{"formula": "MoF6 on Si-terminated Mo3Si(110) with 5.2 I atoms per nm² preadsorbed", "case": "simulation cell of 1.35 nm² in the surface plane", "xc": "RPBE//rev-vdW-DF2", "remark": "the same calculation in rev-vdW-DF2 missed its lab check on clean surfaces", "ΔE_ads (negative for stable adsorption) [eV]": -0.42, "ΔE_ads relative to the clean surface (positive = weaker adsorption) [eV]": 0.84}
{"formula": "AlMe2(OiPr) adsorbed on GaN(0001), with NH2 on three in four of the top Ga atoms and NH3 on the rest", "case": "coverage 0.95 per nm², intact", "xc": "ωB97M-V//r2SCAN+rVV10", "remark": "not checked against measurements; the slab has an unscreened polarization field; counts from the monomer, though the vapour can be largely dimers", "binding energy to the surface (negative if bound) [eV]": -1.51}
{"formula": "IrCl3 adsorbed on Ir(111) precovered with 11.6 Al per nm²", "case": "1.03 nm² cell", "xc": "rev-vdW-DF2", "remark": "this method missed its lab check on clean surfaces; an adsorbed state may be short-lived; it may split as it lands; the search may have missed a lower arrangement of the layer", "ΔE_ads (negative for stable adsorption) [eV]": -5.89}
{"formula": "Ru(acac)3 adsorbed on Al-terminated RuAl(100) precovered with 2.5 CH3 per nm²", "case": "1.61 nm² cell, acac: acetylacetonate", "xc": "rev-vdW-DF2", "remark": "this method missed its lab check on clean surfaces", "ΔE_ads (negative for stable adsorption) [eV]": -3.67, "ΔE_ads relative to the clean surface (positive = weaker adsorption) [eV]": -0.18}
{"formula": "H2O on acac-precovered Mo(110) (2.3 acac/nm²)", "case": "1.75 nm² cell, acac: acetylacetonate", "xc": "RPBE//rev-vdW-DF2", "remark": "the same calculation in rev-vdW-DF2 missed its lab check on clean surfaces; the layer has a lower arrangement that the search missed", "ΔE_ads (negative for stable adsorption) [eV]": -0.29}
{"formula": "Ru(C6H6)(tmm) adsorbed on Ru(0001) precovered with 7.5 NH per nm²", "case": "1.59 nm² cell, tmm: trimethylenemethane", "xc": "RPBE//rev-vdW-DF2", "remark": "the same calculation in rev-vdW-DF2 missed its lab check on clean surfaces; the layer has a lower arrangement that the search missed", "ΔE_ads (negative for stable adsorption) [eV]": 1.36, "ΔE_ads relative to the clean surface (positive = weaker adsorption) [eV]": 1.18}
{"formula": "Sn(NMe2)4 adsorbed on hydroxylated rutile SnO2(110), with 4.7 terminal OH and 4.7 bridging OH per nm²", "case": "coverage 0.78 per nm², intact", "xc": "HSE06-D3//r2SCAN+rVV10", "remark": "not checked against measurements; depends on the slab's thickness; at best metastable, as a reacted form is lower in r2SCAN+rVV10", "binding energy to the surface (negative if bound) [eV]": -1.05}
{"formula": "SiH3N(CH3)2 adsorbate on the NiSi(111) slab with mixed Ni–Si termination and a pre-existing Cl adlayer of 6.9 atoms/nm²", "case": "simulation cell of 1.16 nm² in the surface plane", "xc": "RPBE//rev-vdW-DF2", "remark": "the same calculation in rev-vdW-DF2 missed its lab check on clean surfaces", "ΔE_ads (negative for stable adsorption) [eV]": 0.35}
{"formula": "H2O2 adsorbed on amorphous HfO2 with 6.7 F per nm²", "case": "coverage 0.84 per nm², intact", "xc": "ωB97M-V//r2SCAN+rVV10", "remark": "not checked against measurements; one small patch, and a learned potential made the glass; the surface is metastable, as it has a lower form; a bond of the surface opens", "binding energy to the surface (negative if bound) [eV]": -1.24}
{"formula": "HCOOH on the bare palladium (111) surface", "case": "molecular adsorption, coverage 0.95 nm⁻²", "xc": "vdW-DF2", "remark": "the same calculation in r2SCAN+rVV10 missed its lab check", "binding energy to the surface (negative if bound) [eV]": -0.46}
{"formula": "Ti(CH3)Cl3 adsorbed on Al-terminated γ-TiAl(110) precovered with 6.6 C2H5 per nm²", "case": "simulation cell of 1.37 nm² in the surface plane", "xc": "r2SCAN+rVV10//rev-vdW-DF2", "remark": "the same calculation in rev-vdW-DF2 missed its lab check on clean surfaces; the surface itself rearranges; an adsorbed state may be short-lived; may include a further rebuilding of the surface; the slab's lower magnetic state isn't used", "ΔE_ads (negative for stable adsorption) [eV]": -0.48}
{"formula": "W(NtBu)2(NMe2)2 adsorbed on Ge(100)-(2×1), with one H on each dimer atom", "case": "molecular adsorption, coverage 0.39 nm⁻²", "xc": "ωB97M-V//r2SCAN+rVV10", "remark": "not checked against measurements", "binding energy to the surface (negative if bound) [eV]": -0.88}